DFT results

Task: estimate the SevenNet-0 (machine-learned potential) result for BaSrTi2O6 in Amm2.
Answer: formation enthalpy -2.97 eV per atom

Q: What does SevenNet-0 (machine-learned potential) give for ScGa2AlO6 in R3?
A: The formation enthalpy is -2.55 eV per atom.

Task: estimate the PET-OMAD-S (machine-learned potential) result for Ag6InPb in P4/mmm.
Answer: formation enthalpy 0.02 eV per atom

Task: estimate the BLYP result for CoNiSi2 in Pmn21, no. 31.
Answer: formation enthalpy -0.33 eV per atom

Q: What does DFT (PBE) give for BaPbHf2O6 in P4/mmm (remark: doubtful: it includes the strain energy of another functional's geometry)?
A: The formation enthalpy is -2.87 eV per atom.

Task: estimate the DFT (PBEsol) result for PtNiAl3 in P3m1, no. 156.
Answer: formation enthalpy -0.80 eV per atom

Task: estimate the PET-OMat-S+D3(BJ) (machine-learned potential) result for InGa2As3 in P3m1, no. 156.
Answer: formation enthalpy -0.22 eV per atom

Task: estimate the DFT (PBEsol) result for RuNiSi4 in R-3m, no. 166.
Answer: formation enthalpy -0.40 eV per atom

Task: estimate the MACE-MPA-0 (machine-learned potential) result for BaCdOS in Cmcm, no. 63.
Answer: formation enthalpy -1.62 eV per atom

Q: What does DFT (PBEsol) give for PtPdIr2Si4 in Pm (remark: doubtful: it includes the strain energy of another functional's geometry)?
A: The formation enthalpy is -0.73 eV per atom.

Q: What does DFT (PBEsol) give for Zr3MoSi4 in Pm, no. 6 (remark: doubtful: it includes the strain energy of another functional's geometry)?
A: The formation enthalpy is -0.79 eV per atom.

Task: estimate the DFT (PBE) result for ordered BaHf0.5Zr0.5S3 in P-3m1, no. 164.
Answer: formation enthalpy -1.80 eV per atom

Task: estimate the DFT-LDA result for a sheet of GeSb2Se4 (remark: doubtful: it includes the strain energy of another functional's geometry).
Answer: formation enthalpy -0.17 eV per atom

Task: estimate the DFT (PBE) result for Sc5FeN6 in P-3m1, no. 164 (remark: doubtful).
Answer: formation enthalpy -1.55 eV per atom

Q: What does DFT (PBE) give for Li2SbNbO6 in R-3, no. 148?
A: The formation enthalpy is -2.08 eV per atom.

Task: estimate the r2SCAN meta-GGA result for BaPbZr2O6 in Pmm2, no. 25.
Answer: formation enthalpy -3.19 eV per atom

Q: What does r²SCAN+rVV10 give for Bi2PCl in P3m1 (remark: doubtful: it includes the strain energy of another functional's geometry)?
A: The formation enthalpy is -0.19 eV per atom.

Task: estimate the DFT (PBEsol) result for InGaAlAs3 in Cm, no. 8.
Answer: formation enthalpy -0.31 eV per atom

Q: What does DFT (PBEsol) give for Ti4CN3 in Pmmm, no. 47?
A: The formation enthalpy is -1.70 eV per atom.

Task: estimate the r2SCAN meta-GGA result for HfZrO4 in P21/c.
Answer: formation enthalpy -3.82 eV per atom

Q: What does LAK give for modified-fluorite ruthenium dioxide (remark: doubtful: it includes the strain energy of another functional's geometry)?
A: The formation enthalpy is -1.24 eV per atom.
Measurements on RuO2 (tetragonal, P42/mnm) find a formation enthalpy of -305 kJ/mol, or -1.054 eV/atom (298 K).

Task: estimate the SevenNet-0 (machine-learned potential) result for Ba2SrHf3O9 in Cmmm, no. 65.
Answer: formation enthalpy -3.41 eV per atom

Q: What does DFT (PBEsol) give for ordered Sc0.5Ga0.5N in P4/mmm, no. 123?
A: The formation enthalpy is -1.05 eV per atom.

Task: estimate the DFT-LDA result for TiCo6Ge3Si3 in P-6m2, no. 187 (remark: doubtful: it includes the strain energy of another functional's geometry).
Answer: formation enthalpy -0.56 eV per atom

Q: What does PET-MAD-S 1.6 (machine-learned potential) give for In2TeS in Fmmm?
A: The formation enthalpy is -0.47 eV per atom.

Q: What does DFT (PBE) give for lithium niobate (LiNbO3) in C2/m, no. 12 (remark: doubtful: it includes the strain energy of another functional's geometry)?
A: The formation enthalpy is -2.55 eV per atom.
As measured, LiNbO3 (hexagonal, R3c) has a formation enthalpy of -1365.2 kJ/mol (298 K).

Task: estimate the PBEsol+D3 result for KLiSO4 in P63.
Answer: formation enthalpy -2.02 eV per atom

Q: What does DFT (PBEsol) give for Ca2ZrSnO6 in Pmm2?
A: The formation enthalpy is -2.76 eV per atom.

Q: What does PW91 give for MnFe3 in Pmm2, no. 25?
A: The formation enthalpy is 0.12 eV per atom.

Task: estimate the r2SCAN meta-GGA result for SnSiO3 in R32 (remark: doubtful: it includes the strain energy of another functional's geometry).
Answer: formation enthalpy -1.78 eV per atom

Q: What does PET-OMat-S (machine-learned potential) give for Mo3Si in Fm-3m?
A: The formation enthalpy is -0.05 eV per atom.
Experiment gives Mo3Si (Pm-3n) a formation enthalpy of -125.2 kJ/mol (single crystal, 298 K).

Q: What does MS2 give for hexagonal BaTiS3 in P63/mmc (remark: doubtful: it includes the strain energy of another functional's geometry)?
A: The formation enthalpy is -1.85 eV per atom.